CuMgPtSb [F-43m, #216] by N12 => volume 16.5 Å³ per atom
ordered Mg0.25Cd0.75Te [P-43m, #215] by HSE => calculated band gap 1.94 eV
HfPtSe3Te [P3m1, #156], -0.75% (0001) biaxial strain by rVV10 => volume 25.4 Å³ per atom
Ba2PtSi [R3m, #160] by GGA-PBEsol => bulk modulus 17 GPa
RbBaAs [P63/mmc, #194] by sX-LDA => calculated smallest direct gap 0.847 eV
RbPS2 [Cc] by GGA-PBEsol => formation energy -0.67 eV per atom
Ga2AlPAs2 [Cm, #8] by GGA-PBEsol => shear modulus (Hill average) 44.52 GPa, Young's modulus (Hill average) 111.5 GPa, Poisson's ratio (Hill average) 0.252, Vickers hardness (empirical estimate) 6.722 GPa, longitudinal speed of sound in a polycrystal 5.532 km/s
Cs5H3F2 [C2/m, #12], -1.2% (001) biaxial strain by HSE => calculated smallest direct gap 3.894 eV
Ba3Sr3As2PBr3 [Cm, #8] by PET-MAD-S 1.6 (machine-learned potential) => bulk modulus 28 GPa
MgTiRuIr [F-43m, #216], -2% (111) biaxial strain by LDA+SOC => density of states within about 0.2 eV of the Fermi level 0.708 states/eV per atom, mean Fermi velocity 4.154 10⁵ m/s
ordered InP0.875As0.125 [F-43m, #216] by PET-MAD-S 1.6+D3(BJ) (machine-learned potential) => formation energy -0.36 eV per atom
RhPdZnIn [Cmm2, #35] by DFT-LDA => density of states within about 0.4 eV of the Fermi level 0.342 states/eV per atom
CuHg2GaS4 [I-42m, #121] by HSE => formation energy -0.48 eV per atom
Ti2C [R-3m] by HSEsol (remark: doubtful: it includes the strain energy of another functional's geometry) => energy relative to the Fd-3m structure 21.02 meV/atom
VIr3 [Pm-3m, #221] by GGA-PBEsol => density of states within about 0.4 eV of the Fermi level 0.675 states/eV per atom
CuGaW2O6 [R3] by HSE => volume 10.5 Å³ per atom
NaAsSe3 [C2/m] by AM05 (remark: doubtful: it includes the strain energy of another functional's geometry) => formation energy -0.32 eV per atom
Gd3Pd2Rh4In3 [Imm2, #44] by HSE => calculated band gap 0.00 eV
GaAl2BAs4 [Amm2, #38] by GGA-PBEsol (remark: without LO-TO splitting) => highest zone-center phonon 541 cm⁻¹
chalcopyrite zinc tin nitride, pressurized to 7.5 GPa by SevenNet-l3i5+D3(BJ) (machine-learned potential) => volume 13.0 Å³ per atom
Na2YGaS4 [I-4] by HSE => calculated band gap 4.06 eV
ZnRuGa [Pmmm, #47], fixed MgRuGa cell by GGA-PBEsol => lowest optical phonon at the zone centre (negative if imaginary) 93.21 cm⁻¹, electron-phonon coupling constant λ 0.268, electrons' mean free path at 300 K 11.89 nm
TaCu5 [P4/mmm, #123] by PET-MAD-S 1.6 (machine-learned potential) (remark: doubtful: it relaxed to a cell whose proportions differ from the given one's by over 8%) => shear modulus (Hill average) 40.86 GPa, Young's modulus (Hill average) 112.5 GPa, elastic constant C11 172.2 GPa, elastic constant C12 139.0 GPa, elastic constant C13 145.5 GPa, elastic constant C33 161.8 GPa
MgTi4InN2 [P-6m2] by PET-MAD-S 1.6 (machine-learned potential) => bulk modulus 115 GPa